We ran HISS on CuPd7Ag10 (space group Cm) (middle pair) and found that its electronic density of states near the Fermi level (within about 0.4 eV) is 0.204 states/eV per atom. We ran PBEsol on a neutral Rh-on-Cr antisite in CrFe4Rh (space group F-43m) (24-atom cell) (remark: doubtful) and found that its electronic density of states near the Fermi level (within about 0.4 eV) is 0.997 states/eV per atom, its spin polarization near the Fermi level is 13.85 %, its total spin magnetic moment of the cell is 23.92 μB and its largest atomic spin magnetic moment is 2.356 μB. When a neutral W interstitial in Ba2WInO6 (space group Fm-3m) (30-atom cell) is calculated with HSE06, the electronic density of states near the Fermi level (within about 0.4 eV) is 0.194 states/eV per atom. We ran PBEsol on neutral Ti on the Zr site (TiZr) (site 1 of 2) in triclinic zirconium titanium nitride Zr4Ti3N7 (space group P-1, #2) (28 atoms per supercell) and found that its electronic density of states near the Fermi level (within about 0.4 eV) is 0.391 states/eV per atom. We ran HSE06 on Au substituting for Pt (site 2 of 3) in Y2Pt4NiGa3 (space group C222) (1 in 12) and found that its electronic density of states near the Fermi level (within about 0.4 eV) is 0.383 states/eV per atom. We ran vdW-DF-C09 on orthorhombic LaPd2GeSb (space group Cmme, #67) and found that its electronic density of states near the Fermi level (within about 0.4 eV) is 0.442 states/eV per atom. When tetragonal Nb-Au-Ag compound NbAu4Ag (space group P4/mmm, #123) is calculated with SCAN, the electronic density of states near the Fermi level (within about 0.4 eV) is 0.462 states/eV per atom. We ran r2SCAN on a neutral Ir vacancy defect (VIr) (site 3 of 3) in orthorhombic La-Ir-Cu compound La4Ir3Cu (space group Pmm2, #25) (32 atoms per supercell) and found that its electronic density of states near the Fermi level (within about 0.4 eV) is 0.598 states/eV per atom. When hexagonal ordered Hf0.5Zr0.5Sb0.5As0.5 (space group P6_3mc, #186) is calculated with r2SCAN+SOC, the electronic density of states near the Fermi level (within about 0.4 eV) is 0.293 states/eV per atom. We ran HSE03 on Ti-site Sn (SnTi) (site 4 of 4) in monoclinic hafnium titanium niobium nitride HfTi4NbN6 (space group Pm, #6) (substituted fraction x = 1/8) and found that its electronic density of states near the Fermi level (within about 0.4 eV) is 0.306 states/eV per atom. We ran PBEsol on S-site Cl (ClS) in rhombohedral tantalum gold sulfide Ta14AuS2 (space group R-3, #148) (substituted fraction x = 1/4) and found that its electronic density of states near the Fermi level (within about 0.4 eV) is 0.692 states/eV per atom. When tetragonal Pt-Au compound PtAu2 (space group I4/mmm, #139) is calculated with r2SCAN+SOC, the electronic density of states near the Fermi level (within about 0.4 eV) is 0.480 states/eV per atom. When orthorhombic Sc-Co-Ni-Al compound Sc2Co7NiAl2 (space group Cmm2, #35) (short dopant–dopant distance) is calculated with PBEsol, the electronic density of states near the Fermi level (within about 0.4 eV) is 1.175 states/eV per atom, the spin polarization near the Fermi level is -37.51 %, the total spin magnetic moment of the cell is 10.52 μB, the largest atomic spin magnetic moment is 0.944 μB and the energy of the pair relative to the two isolated defects is -0.024 eV. When a neutral La vacancy defect (VLa) (17-fold site) in orthorhombic La5Si3O (space group Fmmm, #69) (36 atoms per supercell) is calculated with r2SCAN+SOC, the electronic density of states near the Fermi level (within about 0.4 eV) is 0.613 states/eV per atom. When monoclinic calcium yttrium aluminum silicide CaYAl2Si2 (space group C2/m, #12) is calculated with r2SCAN, the electronic density of states near the Fermi level (within about 0.4 eV) is 0.366 states/eV per atom, the G_VRH is 52.03 GPa, the VRH Young's modulus is 125.6 GPa, the Poisson's ratio (Hill) is 0.207, the polycrystalline longitudinal elastic wave velocity v_l is 6.720 km/s and the v_t (polycrystal) is 4.086 km/s. We ran PBEsol on Re substituting for Fe (site 1 of 2) in Fe3O4 (space group Amm2) (1 in 18) (remark: doubtful: it relaxed to a cell whose proportions differ from the given one's by over 8%) and found that its electronic density of states near the Fermi level (within about 0.4 eV) is 0.621 states/eV per atom, its spin polarization near the Fermi level is -15.00 %, its total spin magnetic moment of the cell is 3.125 μB and its largest atomic spin magnetic moment is 3.447 μB. When In-site Ag (AgIn) (14-fold site) in tetragonal Sr-Sc-In compound SrSc2In3 (space group P4/mmm, #123) (substituted fraction x = 1/12) is calculated with PBEsol, the electronic density of states near the Fermi level (within about 0.4 eV) is 0.708 states/eV per atom. When As-site Se (SeAs) in trigonal In2GaP2As (space group P-3m1, #164) (substituted fraction x = 1/4) is calculated with BEEF-vdW, the electronic density of states near the Fermi level (within about 0.4 eV) is 0.463 states/eV per atom. When Ti-site Zr (ZrTi) (site 6 of 6) in Magnéli phase Ti5O9 (substituted fraction x = 1/10) is calculated with HSE06, the electronic density of states near the Fermi level (within about 0.4 eV) is 0.008 states/eV per atom, the total spin magnetic moment of the cell is 4 μB and the largest atomic spin magnetic moment is 0.700 μB. We ran r2SCAN on neutral Ni on the Ge site (NiGe) (9-fold site) in orthorhombic hafnium titanium nickel germanide Hf2TiNi4Ge4 (space group Immm, #71) (33 atoms per supercell) and found that its electronic density of states near the Fermi level (within about 0.4 eV) is 0.502 states/eV per atom. We ran AM05 on Hf3Ti4N7 (space group I4mm) and found that its electronic density of states near the Fermi level (within about 0.4 eV) is 0.394 states/eV per atom. When Ti-site Na (NaTi) in B2 TiRu (space group Pm-3m, #221) (Na doping level: 12.5%) is calculated with HSE06, the electronic density of states near the Fermi level (within about 0.4 eV) is 0.316 states/eV per atom. When a neutral O interstitial defect (O_i) in tetragonal ordered CaMg0.5Zn0.5Bi2 (space group I-4m2, #119) (32 atoms per supercell) is calculated with PBEsol, the electronic density of states near the Fermi level (within about 0.4 eV) is 0.252 states/eV per atom. We ran r2SCAN on a neutral Pd vacancy defect (VPd) in tetragonal Cr-Pd-Au compound CrPdAu2 (space group P4/mmm, #123) (32 atoms per supercell) and found that its electronic density of states near the Fermi level (within about 0.4 eV) is 0.583 states/eV per atom, its spin polarization near the Fermi level is 72.42 %, its total spin magnetic moment of the cell is 34.11 μB and its largest atomic spin magnetic moment is 3.849 μB. When tetragonal Ta-Pd compound TaPd (space group P4/nmm, #129) is calculated with LDA (VWN), the electronic density of states near the Fermi level (within about 0.4 eV) is 0.628 states/eV per atom. We ran PBEsol on Ir-site Au (AuIr) in tetragonal Y-Ti-Nb-Ir compound YTiNbIr2 (space group I-4m2, #119) (substituted fraction x = 1/10) and found that its electronic density of states near the Fermi level (within about 0.4 eV) is 0.698 states/eV per atom. We ran PBEsol on rhombohedral tantalum chromium carbide Ta4Cr3C7 (space group R3, #146) and found that its electronic density of states near the Fermi level (within about 0.4 eV) is 0.505 states/eV per atom, its spin polarization near the Fermi level is 25.97 %, its G_VRH is 184.0 GPa, its VRH Young's modulus is 453.4 GPa, its elastic tensor component C11 is 511.5 GPa and its elastic tensor component C12 is 137.5 GPa. We ran HSE06 on a neutral Au vacancy defect (VAu) (site 4 of 5) in tetragonal Sr-Au-Zn compound Sr2Au7Zn (space group P-4m2, #115) (30 atoms per supercell) and found that its electronic density of states near the Fermi level (within about 0.4 eV) is 0.333 states/eV per atom. We ran HSE06 on Se substituting for N (next to 2 Nb and 4 Zr) in Zr2TiNb2N5 (space group I4mm) (1 in 25) and found that its electronic density of states near the Fermi level (within about 0.4 eV) is 0.314 states/eV per atom. We ran HSE06 on a neutral W vacancy defect (VW) in tetragonal Ti-W compound Ti2W (space group I4/mmm, #139) (27 atoms per supercell) and found that its electronic density of states near the Fermi level (within about 0.4 eV) is 1.131 states/eV per atom. When Te substituting for S in ZrPS (space group C2/m) (1 in 10) is calculated with r2SCAN, the electronic density of states near the Fermi level (within about 0.4 eV) is 0.183 states/eV per atom. We ran HSE06 on N-site O (O_N) in orthorhombic V3AsN (space group Cmcm, #63) (substituted fraction x = 1/6) and found that its electronic density of states near the Fermi level (within about 0.4 eV) is 0.481 states/eV per atom.